First-principles data

Task: estimate the MACE-MPA-0 (machine-learned potential) result for a neutral Li interstitial (Li(i)) in AlGa2InO6 [Cm] (30-atom supercell, referenced to the pure elements).
Answer: E_form -0.64 eV

Q: What does r²SCAN give for a neutral Zr vacancy (V(Zr)) (next to 2 C and 4 N) in Zr2CN [P4/mmm] (32-atom supercell, referenced to the pure elements)?
A: The E_form is 4.92 eV.

Task: estimate the PBE+D3 result for a neutral Sb interstitial (Sb(i)) in BiSb3SeTe5 [Cm] (30-atom supercell, referenced to the pure elements) (remark: doubtful: it includes the strain energy of another functional's geometry).
Answer: E_form 2.47 eV

Q: What does LDA give for a neutral Sb vacancy (V(Sb)) in ZnLaSbO [P4/nmm] (32-atom supercell, referenced to the pure elements) (remark: doubtful: it includes the strain energy of another functional's geometry)?
A: The E_form is 1.99 eV.

Task: estimate the PET-OMAD-S+D3(BJ) (machine-learned potential) result for a neutral Zn-on-Cd antisite in CdZn3S3Se [Cm] (under +1.6% of biaxial strain in the (001) plane (on the ordered crystal's own axes), 32-atom cell, from the pure elements).
Answer: E_form -0.20 eV

Q: What does PBE+D3(BJ) give for a neutral Ba vacancy (V(Ba)) in cubic perovskite barium stannate (40-atom supercell, referenced to the pure elements) (remark: doubtful: it includes the strain energy of another functional's geometry)?
A: The E_form is 9.19 eV.

Task: estimate the PBE+D3(BJ) result for a neutral C vacancy (V(C)) in zinc-blende silicon carbide (54-atom simulation cell, Si-rich chemical potentials) (remark: doubtful: it includes the strain energy of another functional's geometry).
Answer: E_form 4.21 eV

Q: What does PBE give for a neutral W vacancy in Li2TiWO6 [R3] (40-atom cell, from the pure elements)?
A: The E_form is 12.33 eV.

Task: estimate the MACE-MPA-0+D3(BJ) (machine-learned potential) result for a neutral P vacancy (V(P)) in cristobalite-type boron phosphate [I-4] (48-atom supercell, referenced to the pure elements).
Answer: E_form 15.26 eV

Task: estimate the SevenNet-l3i5 (machine-learned potential) result for a neutral Sn vacancy (site 2 of 2) in MgCdSn2O6 [Cm] (30-atom cell, from the pure elements).
Answer: E_form 10.11 eV

Q: What does PBEsol give for neutral Ag on the Y site (Ag(Y)) in AgAu4Y [F-43m] (24-atom supercell, referenced to the pure elements)?
A: The E_form is 3.01 eV.

Q: What does PET-MAD-S 1.6 (machine-learned potential) give for neutral In on the Ga site (In(Ga)) (site 2 of 2) in Ga5InAs6 [P31m] (36-atom supercell, referenced to the pure elements)?
A: The E_form is 0.33 eV.

Q: What does PBEsol give for a neutral Si vacancy (V(Si)) in Ge3Si3N8 [R3] (28-atom supercell, referenced to the pure elements) (remark: doubtful: it includes the strain energy of another functional's geometry)?
A: The E_form is 10.20 eV.

Task: estimate the SevenNet-l3i5 (machine-learned potential) result for a neutral Ge vacancy (V(Ge)) in MoW2Ge2Si4 [Fmm2] (27-atom supercell, referenced to the pure elements).
Answer: E_form 0.38 eV

Task: estimate the MACE-MPA-0 (machine-learned potential) result for a neutral Te vacancy (V(Te)) in AgBiSeTe [R3m] (28-atom supercell, referenced to the pure elements).
Answer: E_form 1.25 eV

Q: What does PBEsol give for neutral Ga on the Al site (Ga(Al)) in AlGa2Sb3 [Cm] (30-atom supercell, referenced to the pure elements)?
A: The E_form is -0.02 eV.

Q: What does LDA give for a neutral Se vacancy (V(Se)) in MoTaS2Se2 [P-6m2] (24-atom supercell, referenced to the pure elements) (remark: doubtful: it includes the strain energy of another functional's geometry)?
A: The E_form is 2.63 eV.

Task: estimate the LAK result for a neutral N vacancy (next to 1 Al, 1 Ga and 4 Sc) in Sc2AlGaN4 [P4/mmm] (32-atom cell, from the pure elements) (remark: doubtful: it includes the strain energy of another functional's geometry).
Answer: E_form 3.47 eV

Q: What does LDA give for a neutral Ta vacancy (V(Ta)) in Ta4GeC3 [P-43m] (64-atom supercell, referenced to the pure elements)?
A: The E_form is 3.93 eV.

Q: What does PET-OMAD-S (machine-learned potential) give for a neutral Pt vacancy (V(Pt)) in Bi4Pt3La3 [I-43d] (40-atom supercell, referenced to the pure elements)?
A: The E_form is 1.15 eV.

Q: What does PET-OMAD-S (machine-learned potential) give for neutral Al on the In site (Al(In)) in Al2GaInN4 [Pm] (32-atom supercell, referenced to the pure elements)?
A: The E_form is -3.16 eV.

Q: What does PBE give for a neutral Ta-on-Ge antisite in TaGe2 [P3212] (27-atom cell, Ge-rich) (remark: doubtful: it includes the strain energy of another functional's geometry)?
A: The E_form is 1.85 eV.

Q: What does LDA give for a neutral Se vacancy in NbWSe2Te2 [P-6m2] (24-atom cell, from the pure elements) (remark: doubtful: it includes the strain energy of another functional's geometry)?
A: The E_form is 2.53 eV.

Task: estimate the LDA result for a neutral Li-on-Sb antisite in Li3Sb [Pm-3m] (32-atom cell, Li-rich) (remark: doubtful: it includes the strain energy of another functional's geometry).
Answer: E_form -1.51 eV

Q: What does PET-OMAD-S (machine-learned potential) give for a neutral Ga interstitial (Ga(i)) in AlGa2P3 [Imm2] (30-atom supercell, referenced to the pure elements)?
A: The E_form is 2.65 eV.

Task: estimate the r²SCAN result for a neutral Ga vacancy (V(Ga)) in gallium phosphide [R-3m] (28-atom simulation cell, Ga-rich chemical potentials).
Answer: E_form 3.25 eV

Task: estimate the PBEsol result for a neutral Ge vacancy in β-Ge3N4 [P63/m] (42-atom cell, Ge-rich) (remark: doubtful: it includes the strain energy of another functional's geometry).
Answer: E_form 8.77 eV

Task: estimate the r2SCAN+rVV10 result for a neutral H interstitial (H(i)) in W2SSeTe2 [P3m1] (24-atom supercell, referenced to the pure elements).
Answer: E_form 0.95 eV

Q: What does PBE give for neutral Sn on the Si site (Sn(Si)) (site 2 of 2) in SnZrMg4Si2N8 [P1] (32-atom supercell, referenced to the pure elements)?
A: The E_form is 3.70 eV.

Task: estimate the PBEsol result for a neutral O vacancy (V(O)) (site 3 of 3) in indium(III) oxide [R3m] (35-atom simulation cell, O-rich chemical potentials).
Answer: E_form 3.15 eV

Q: What does r²SCAN give for a neutral Si vacancy in C54 TiSi2 [Fddd] (under -3% of biaxial strain in the (010) plane, 36-atom cell, Si-rich) (remark: doubtful: it includes the strain energy of another functional's geometry)?
A: The E_form is 2.35 eV.

Q: What does PBE give for a neutral Cs vacancy (next to 1 Br, 6 Cs and 3 P) in Cs4PBr [R-3m] (24-atom cell, from the pure elements)?
A: The E_form is 0.88 eV.